Task: estimate the r2SCAN+rVV10 result for a Br2 Cl4 O1 Tc2(100) slab (C2/m, #12).
Answer: surface energy 0.13 J/m2

Task: estimate the r2SCAN+rVV10 result for a Ga1 Ge1 In1 Te1(110) slab (Pmma, #51).
Answer: surface energy 0.62 J/m2

Q: What does r2SCAN give for an As1 B2 Ta4 V1(001) slab (I4/mcm, #140)?
A: The surface energy is 2.31 J/m2.

Task: estimate the r2SCAN result for a FeB-type manganese monoboride(210) slab.
Answer: surface energy 2.48 J/m2

Task: estimate the r2SCAN result for an ordered Mg1.5Zn0.5Fe2Pd3Al3(001) slab (Pmmm, #47).
Answer: surface energy 1.49 J/m2

Task: estimate the r2SCAN result for a Ba1 Ge1 Li2(101) slab (Pmmn, #59).
Answer: surface energy 0.47 J/m2

Q: What does PBEsol give for an Al1 C2 Mn2 Nb1(10-12) slab (P6_3/mmc, #194)?
A: The surface energy is 2.22 J/m2.

Task: estimate the r2SCAN result for a Mg1 O6 Os2(01-12) slab (R3, #146) (remark: may be polar).
Answer: surface energy 1.52 J/m2

Q: What does r2SCAN give for a Fe2 Ge2 Y1(103) slab (I4/mmm, #139)?
A: The surface energy is 1.23 J/m2.

Q: What does r2SCAN give for a Fe9 Ge1(22-1) slab (C2, #5)?
A: The surface energy is 2.13 J/m2.

Task: estimate the r2SCAN+rVV10 result for a Ba1 Mg1 S2(102) slab (Pnma, #62).
Answer: surface energy 0.69 J/m2

Task: estimate the r2SCAN result for a Co1 O2 Tl1(130) slab (Cmc2_1, #36).
Answer: surface energy 0.40 J/m2

Task: estimate the r2SCAN result for a Se4 V3(11-20) slab (P6_3/m, #176).
Answer: surface energy 0.49 J/m2

Q: What does r2SCAN give for the (10-12) surface of Mn2Fe2GaGe (P3m1)?
A: The surface energy is 1.48 J/m2.

Q: What does r2SCAN give for a niobyl phosphate(13-1) slab (C2, #5)?
A: The surface energy is 0.43 J/m2.

Q: What does r2SCAN+rVV10 give for a silver(I) selenite(130) slab (P2_1/c, #14)?
A: The surface energy is 0.59 J/m2.